Simulation summary

* RbPbI2Br in Pmmm, at p = 6 GPa: optB88-vdW hole eff. mass (directional harmonic avg.) 0.245 mₑ
* BaHfFe2Si2 in P4mm, +0.8% biaxial strain in the (100) plane: DFT (PBE) electronic density of states near the Fermi level (within about 0.2 eV) 0.780 states/eV per atom, strain energy E_s 0.993 meV atom⁻¹, mean in-plane stress (negative in compression) 0.994 GPa
* Mg3La3TlGa2 in P-6: DFT (PBE) formation energy per atom -0.44 eV atom⁻¹
* FeCoMnNi in P4mm: DFT-LDA (remark: doubtful: it includes the strain energy of another functional's geometry) formation energy per atom 0.21 eV atom⁻¹